Calculated properties

gas-phase oxidative addition Pt(acac)2 + NH3 → PtH(acac)2(NH2), acac: acetylacetonate | ωB97M-V//ωB97X-D3(BJ) (remark: this method missed its lab check on transition metals' reaction enthalpies; a species has a lower, rearranged form) | reaction enthalpy at 298 K 96.5 kJ/mol | Gibbs energy of reaction at 100 °C and 1 bar 147.2 kJ/mol | Gibbs energy of reaction at 200 °C and 1 bar 161.0 kJ/mol | Gibbs energy of reaction at 300 °C and 1 bar 174.7 kJ/mol | Gibbs energy of reaction at 400 °C and 1 bar 188.2 kJ/mol
Mo(PF₂)₂(PF₃)₃* → Mo(PF₂)(PF₃)₃* + PF₂* on Mo(110) | harmonic transition-state theory on optB88-vdW//rev-vdW-DF2 (remark: the same calculation in rev-vdW-DF2 missed its lab check on barriers; a bond is so stretched that an adsorbate may be little more than its pieces; the path may not begin at the reactant's pose) | log10 of the forward rate constant in s⁻¹ (200 °C) 9.3 | log10 of the forward rate constant in s⁻¹ (300 °C) 9.9 | log10 of the forward rate constant in s⁻¹ (400 °C) 10.4
orthorhombic LaCoAl₄ (Pmma), crystal structure from r²SCAN, cell edges b, c, a in order of increasing length | GGA-PBEsol | ballistic conductance per area (across the (001) plane) 0.137 ×10¹⁵ S/m² | ballistic conductance per area (across the (100) plane) 0.127 ×10¹⁵ S/m² | ballistic conductance per area (across the (010) plane) 0.107 ×10¹⁵ S/m² | ballistic conductance per area (across the (110) plane) 0.119 ×10¹⁵ S/m² | ballistic conductance per area (across the (101) plane) 0.142 ×10¹⁵ S/m² | ballistic conductance per area (across the (011) plane) 0.121 ×10¹⁵ S/m²
gas-phase dissociative electron attachment e⁻ + MoEtCl → MoEt + Cl⁻ | ωB97M-V//ωB97X-D3(BJ) (remark: not checked against measurements) | thermochemical threshold energy at 0 K 0.90 eV
the aqueous oxidation of the In-P bond of In(OH)2(H2O)-PH2 (a cluster model of InP) by Cl2, 3 further explicit waters, etchant at 1 mol/L, multistep oxidation | ωB97M-V/SMD//B3LYP-D4 (remark: this method missed its lab check; includes the metal's uptake of water; the metal may hold too few waters) | electronic energy of the reactant complex relative to the separated reactants -64.0 kJ/mol | electronic energy of the first transition state relative to the separated reactants (P-Cl forms and Cl-Cl breaks) -64.8 kJ/mol | electronic energy of the intermediate relative to the separated reactants (with the bond whole and no new group other than water on the metal after the oxidant has split) -318.9 kJ/mol | electronic energy of the second transition state relative to the separated reactants (In-P breaks) -314.9 kJ/mol | electronic energy of the product complex relative to the separated reactants -437.2 kJ/mol
bare Cu(111), inhibitor layer of tris(dimethylamino)(methyl)silane (bound by SiMe(NMe2)3 → SiC7H20N3* + ½ H2), 1.48 nm² cell | optB88-vdW//r²SCAN+rVV10 (remark: r2SCAN+rVV10 missed its lab check on layers' densities and losses; the full layer is unfavourable at 200 °C and 100 Pa; this layer may not form) | reaction energy per added molecule (from 1.3 to 2 per nm²) -0.25 eV | reaction energy per added molecule (from 2 to 2.7 per nm²) 0.25 eV
gas-phase proton-transfer reaction HfF₄ + HI → HfF₃I + HF | transition-state theory with Eckart tunneling on CCSD(T)//ωB97X-D3(BJ) (remark: the same calculation in ωB97M-V missed its lab check on rates; its basis overbinds saddles with such heavy atoms, so the barrier is probably too low) | log10 of the rate constant in cm³ molecule⁻¹ s⁻¹ (100 °C, high-pressure limit) -17.0 | log10 of the rate constant in cm³ molecule⁻¹ s⁻¹ (200 °C, high-pressure limit) -16.1 | log10 of the rate constant in cm³ molecule⁻¹ s⁻¹ (300 °C, high-pressure limit) -15.5 | log10 of the rate constant in cm³ molecule⁻¹ s⁻¹ (400 °C, high-pressure limit) -15.0
amorphous Si2N2O with 1.7 NH2, 3.4 OH and 3.4 NH per nm², reaction N-H* + B2H6 → N-B2H5* + H2, 1.18 nm² cell | optB88-vdW//r²SCAN+rVV10 (remark: not checked against measurements; its edge-sharing tetrahedra may be unusually reactive; one patch of a glass that a learned potential made; other bonds change too; the slab has a lower form) | reaction energy (from the separated reactants to the adsorbed products) -0.86 eV | reaction energy (from the separated reactants to the separated products) -0.78 eV | desorption energy of the gaseous product 0.09 eV
(Mg, Zr)-codoped w-AlN with Mg on 8.33% and Zr on 8.33% of cation sites, (0001) thin film under +3% biaxial strain, one quasirandom Al₄₀Mg₄Zr₄N₄₈ supercell, monodomain state | GGA-PBEsol (remark: the same calculation in r2SCAN+rVV10 missed its lab check) | piezoelectric constant d33,f of a clamped film (along its normal) 15.81 pm/V
4H-SiC, defect pair of B on the C site and O in an interstitial position, 4H polytype, charge +2, spin 1/2, on the quasi-cubic site of C, about Cs symmetry, nucleus: C with 4 Si at 1.86 to 1.91 Å, 3.13 Å from the atom with the most spin, mean of 2 alike | HSE | isotropic ¹³C hyperfine coupling a 5.46 MHz | axial ¹³C hyperfine coupling b (A∥ = a + 2b) 4.06 MHz | net spin on the atom (in its Voronoi cell) 0.035 electrons | net s spin on the atom (in its PAW sphere) 0.001 electrons | net p spin on the atom (in its PAW sphere) 0.020 electrons
interfacial H at coincident Ru(0001)/TaN(0001) (WC type, N-terminated), 1.01 nm² of interface per solute atom, surface cell ratio 16:13, relative rotation 13.9°, residual TaN strain 2.2% / 2.2% | RPBE (remark: the same calculation in r2SCAN missed its lab check; an idealized interface, with no sites tried inside the TaN; the fracture surfaces are metastable) | Rice-Wang change in the work of separation per solute atom (negative if embrittling) (solute on the TaN fracture surface) -1.45 eV
HfPtGa (P-62c), r2SCAN structure | GGA-PBEsol | mean Fermi velocity 2.64 ×10⁵ m/s
pair of neutral Li and Ir atoms in vacuum, lowest-energy state found, zero impact parameter, as a function of c.m. collision energy | scalar-relativistic LDA (remark: not checked against measurements; lacks spin-orbit coupling, which matters here) | distance of closest approach (at 1 eV) 1.462 Å | distance of closest approach (at 3 eV) 1.358 Å | distance of closest approach (at 10 eV) 1.159 Å | distance of closest approach (at 30 eV) 0.956 Å | distance of closest approach (at 100 eV) 0.731 Å
gas-phase dissociative ionization e⁻ + SiH2(PMe3) → SiH2 + PMe3⁺ + 2 e⁻ | ωB97M-V//ωB97X-D3(BJ) (remark: not checked against measurements) | thermochemical threshold energy at 0 K 9.37 eV
interstitial C at the coincidence interface of Si-terminated CoSi2(111) with two sheets of graphene, solute coverage of one atom per 1.10 nm², surface unit cells matched 3:7, relative rotation 10.9°, 0.1% and 0.1% strain on graphene | rev-vdW-DF2 (remark: the same calculation in r2SCAN missed its lab check; an idealized interface, with no sites tried inside the graphene) | Rice-Wang change in the work of separation per solute atom (negative if embrittling) (solute on the graphene fracture surface) 4.53 eV
reaction AlH(CH₃)F(a) → Al(CH₃)F(a) + H(a) on Al-terminated γ-TiAl(110) | harmonic transition-state theory on r²SCAN+rVV10//rev-vdW-DF2 (remark: the same calculation in rev-vdW-DF2 missed its lab check on barriers; the slab's lower magnetic state isn't used) | log10 of the forward rate constant in s⁻¹ (200 °C) 12.8 | log10 of the forward rate constant in s⁻¹ (300 °C) 12.7 | log10 of the forward rate constant in s⁻¹ (400 °C) 12.7 | log10 of the backward rate constant in s⁻¹ (300 °C, per site at unit coverages) 8.1 | log10 of the reaction probability per collision from the gas (300 °C) 0.0